With r2SCAN+rVV10, we obtain for monoclinic Ru2O5 (ruthenium oxide) in C2/c a spin polarisation of a current along its best direction of 26 %, a largest altermagnetic splitting of 0.37 eV, a mean altermagnetic splitting of 0.088 eV and a lead of the best altermagnetic order over the best other of 1.2 meV per magnetic atom.

Calculations on hexagonal Mn2Ba2Sb2O in P6_3/mmc with r2SCAN+rVV10 yield a spin polarisation of a current along its best direction of 0.0 %, a largest altermagnetic splitting of 0.00 eV, a mean altermagnetic splitting of 0.000 eV and a lead of the best altermagnetic order over the best other of -43.8 meV per magnetic atom.

Calculations on Co2InSe4 in Pmn21 with DFT-r2SCAN yield a spin polarisation of a current along its best direction of 0.0 %, a largest altermagnetic splitting of 0.00 eV, a mean altermagnetic splitting of 0.000 eV and a lead of the best altermagnetic order over the best other of -8.6 meV per magnetic atom.

Calculations on tetragonal FeMnI2F2 in I4_122 with r2SCAN+U yield a spin polarisation of a current along its best direction of 0.0 %, a largest altermagnetic splitting of 0.00 eV, a mean altermagnetic splitting of 0.000 eV and a lead of the best altermagnetic order over the best other of -1.5 meV per magnetic atom.